DFT results

With r2SCAN+rVV10, we obtain for amorphous 40.8La$_{2}$O$_{3}$·59.2HfO$_{2}$ (remark: a learned potential made the glass; this method failed its lab check; its conductivities tend to be low) an Allen-Feldman thermal conductivity at 100 K of 0.414 W/(m K), an Allen-Feldman thermal conductivity at 150 K of 0.548 W/(m K), an Allen-Feldman thermal conductivity at 200 K of 0.639 W/(m K), an Allen-Feldman thermal conductivity at 250 K of 0.701 W/(m K), an Allen-Feldman thermal conductivity at 400 K of 0.792 W/(m K) and an Allen-Feldman thermal conductivity at 500 K of 0.818 W/(m K).